Simulation summary

- m-hafnium(IV) oxide, Si_Hf-W_Hf, charge -1, spin 1/2, about C1 symmetry, nucleus: O with 1 Si at 1.68 Å and 2 Hf at 2.10 to 2.18 Å, 3.75 Å from the atom with the most spin: HSE06 hybrid DFT (remark: may be spin-contaminated) ¹⁷O A_iso 45.3 MHz, anisotropic ¹⁷O hyperfine coupling constant b (A∥ = a + 2b) 8.92 MHz, e²qQ/h for ¹⁷O -2.96 MHz, η_EFG 0.59, spin density integrated over the atom's Voronoi cell -0.050 electrons, s-orbital spin population in the atom's PAW sphere -0.005 electrons
- α-aluminum(III) oxide in R-3c, rhombohedral, Zn_Al-V_Al, charge -1, spin 3/2, about C1 symmetry, nucleus: O with 3 Al at 1.87 to 1.94 Å, with the most spin: DD-PBE0 on HSE06 geometries (remark: the ground state is unsure) ¹⁷O A_iso -18.3 MHz, anisotropic ¹⁷O hyperfine coupling constant b (A∥ = a + 2b) -42.3 MHz, e²qQ/h for ¹⁷O -13.8 MHz, spin density integrated over the atom's Voronoi cell 0.819 electrons
- α-quartz GeO2 in P3121, Al on Ge's site next to Si on Ge's site, charge 0, spin 1/2, about C1 symmetry, nucleus: O with 1 Al at 1.72 Å and 1 Ge at 1.72 Å, 2.68 Å from the atom with the most spin: HSE06 hybrid DFT (remark: HSE06, which gave the structure, may spread the hole too far) ¹⁷O A_iso -14.9 MHz, anisotropic ¹⁷O hyperfine coupling constant b (A∥ = a + 2b) -19.7 MHz, e²qQ/h for ¹⁷O -5.51 MHz, η_EFG 0.31, spin density integrated over the atom's Voronoi cell 0.117 electrons, s-orbital spin population in the atom's PAW sphere 0.003 electrons
- MgO in Fm-3m, Zr on Mg's site, charge 0, spin 1, about D4h symmetry, nucleus: O with 6 Mg at 2.09 to 2.11 Å, 4.71 Å from the atom with the most spin, mean of 8 alike: HSE06 hybrid DFT ¹⁷O A_iso -0.61 MHz, anisotropic ¹⁷O hyperfine coupling constant b (A∥ = a + 2b) -0.14 MHz, e²qQ/h for ¹⁷O 0.19 MHz, η_EFG 0.30, spin density integrated over the atom's Voronoi cell 0.001 electrons
- β-Ga2O3 in C2/m, C on O's site next to Ge on Ga's site, charge 0, spin 1/2, on the Ga site with 4 O at a mean 1.84 Å and the O site with 3 Ga at a mean 1.87 Å, about C1 symmetry, nucleus: O with 3 Ga at 1.85 to 1.94 Å, 2.96 Å from the atom with the most spin: DD-PBE0 on HSE06 geometries ¹⁷O A_iso -11.5 MHz, anisotropic ¹⁷O hyperfine coupling constant b (A∥ = a + 2b) -4.58 MHz, e²qQ/h for ¹⁷O 6.62 MHz, spin density integrated over the atom's Voronoi cell 0.031 electrons
- rutile (titanium(IV) oxide), Os_Ti, charge +2, spin 1, about C2h symmetry, nucleus: O with 1 Os at 1.87 Å and 2 Ti at 2.09 to 2.10 Å, 1.87 Å from the atom with the most spin, mean of 2 alike: PBEsol on HSE06 geometries ¹⁷O A_iso -0.09 MHz, anisotropic ¹⁷O hyperfine coupling constant b (A∥ = a + 2b) -7.55 MHz, e²qQ/h for ¹⁷O -1.28 MHz, spin density integrated over the atom's Voronoi cell 0.099 electrons
- monoclinic zirconium(IV) oxide in P2_1/c, monoclinic, C_O-Ga_Zr, charge 0, spin 1/2, on the O site with 3 Zr at a mean 2.09 Å, about C1 symmetry, nucleus: O with 3 Zr at 2.10 to 2.19 Å, 2.77 Å from the atom with the most spin: HSE06 hybrid DFT (remark: this charge is never the stable one) ¹⁷O A_iso -13.0 MHz, anisotropic ¹⁷O hyperfine coupling constant b (A∥ = a + 2b) -5.53 MHz, e²qQ/h for ¹⁷O 0.72 MHz, η_EFG 0.69, spin density integrated over the atom's Voronoi cell 0.036 electrons, s-orbital spin population in the atom's PAW sphere 0.002 electrons
- wurtzite ZnO in P63mc, Li on Zn's site next to Li on Zn's site, charge -1, spin 1/2, about C1 symmetry, nucleus: O with 3 Zn at 1.93 to 1.94 Å and 1 Li at 1.95 Å, 3.0 Å from the atom with the most spin: HSE06 hybrid DFT ¹⁷O A_iso -6.70 MHz, anisotropic ¹⁷O hyperfine coupling constant b (A∥ = a + 2b) -6.10 MHz, e²qQ/h for ¹⁷O 2.55 MHz, η_EFG 0.20, spin density integrated over the atom's Voronoi cell 0.034 electrons, s-orbital spin population in the atom's PAW sphere 0.001 electrons
- rutile tin(IV) oxide in P4_2/mnm, tetragonal, W_Sn, charge +1, spin 1/2, about D2h symmetry, nucleus: O with 1 W at 1.99 Å and 2 Sn at 2.10 to 2.11 Å, 1.99 Å from the atom with the most spin, mean of 4 alike: PBEsol on HSE06 geometries (remark: sensitive to the k-mesh) ¹⁷O A_iso -1.20 MHz, anisotropic ¹⁷O hyperfine coupling constant b (A∥ = a + 2b) -2.40 MHz, e²qQ/h for ¹⁷O 3.76 MHz, spin density integrated over the atom's Voronoi cell 0.034 electrons
- ordered Hf0.5Zr0.5O2 in Pc, monoclinic, C_O-Y_Hf, polar orthorhombic phase, Hf and Zr in alternate (001) planes, charge 0, spin 1/2, on the O site with 2 Hf and 2 Zr at a mean 2.19 Å, about C1 symmetry, nucleus: O with 2 Zr at 2.03 to 2.17 Å and 1 Hf at 2.11 Å, 2.69 Å from the atom with the most spin: PBEsol on HSE06 geometries (remark: this charge is never the stable one) ¹⁷O A_iso -8.97 MHz, anisotropic ¹⁷O hyperfine coupling constant b (A∥ = a + 2b) -5.41 MHz, e²qQ/h for ¹⁷O 1.04 MHz, spin density integrated over the atom's Voronoi cell 0.040 electrons
- α-quartz silicon(IV) oxide in P3_221, trigonal, Mg_Si-Sn_Si, charge -1, spin 1/2, about C1 symmetry, nucleus: O with 1 Si at 1.60 Å and 1 Mg at 1.91 Å, 2.31 Å from the atom with the most spin: HSE06 hybrid DFT (remark: HSE06, which gave the structure, may spread the hole too far) ¹⁷O A_iso -67.2 MHz, anisotropic ¹⁷O hyperfine coupling constant b (A∥ = a + 2b) -55.1 MHz, e²qQ/h for ¹⁷O -4.79 MHz, η_EFG 0.86, spin density integrated over the atom's Voronoi cell 0.337 electrons, s-orbital spin population in the atom's PAW sphere 0.011 electrons
- HfSiO4 (hafnium(IV) silicate) in I4_1/amd, tetragonal, B_Si-Y_Hf, charge -1, spin 1/2, about Cs symmetry, nucleus: O with 1 B at 1.49 Å and 2 Hf at 2.21 to 2.45 Å, 2.04 Å from the atom with the most spin: DD-PBE0 on HSE06 geometries ¹⁷O A_iso -64.1 MHz, anisotropic ¹⁷O hyperfine coupling constant b (A∥ = a + 2b) -77.8 MHz, spin density integrated over the atom's Voronoi cell 0.479 electrons
- hexagonal La2O3 in P-3m1, Mn on La's site, charge +2, spin 1, about C3v symmetry, nucleus: O with 1 Mn at 1.73 Å and 3 La at 2.46 Å, 1.73 Å from the atom with the most spin: PBEsol on HSE06 geometries ¹⁷O A_iso -1.72 MHz, anisotropic ¹⁷O hyperfine coupling constant b (A∥ = a + 2b) 6.57 MHz, e²qQ/h for ¹⁷O -5.49 MHz, spin density integrated over the atom's Voronoi cell 0.092 electrons
- zircon-type ZrSiO4, Al_Si-N_O, charge +3, spin 1/2, about C1 symmetry, nucleus: O with 1 N at 1.16 Å and 2 Zr at 2.44 to 2.65 Å, 1.16 Å from the atom with the most spin: HSE06 hybrid DFT ¹⁷O A_iso -12.2 MHz, anisotropic ¹⁷O hyperfine coupling constant b (A∥ = a + 2b) -46.5 MHz, e²qQ/h for ¹⁷O 7.71 MHz, η_EFG 0.05, spin density integrated over the atom's Voronoi cell 0.230 electrons, s-orbital spin population in the atom's PAW sphere 0.002 electrons